According to r2SCAN ΔSCF on r2SCAN+rVV10 geometries, a surface Mo atom (bonded to 10 Mo, and to Hf of the adsorbate; 0.1 Å below the adsorbate-free surface's top heavy atom) beside intact adsorbed Hf(OtBu)4 on uncovered (110) face of molybdenum (coverage = 0.65/nm2) (remark: its lab check passed, but had no case like this) has a Mo 3d5/2 core-level binding energy relative to EF (calibrated against one experimental peak) of 227.40 eV, a Mo 3d5/2 binding energy shift relative to the substrate peak of -0.49 eV, an initial-state contribution to the Mo 3d5/2 core-level shift relative to the substrate peak of -0.47 eV and a Mo 3d5/2 XPS shift due to final-state effects, measured from the substrate's own peak of -0.02 eV.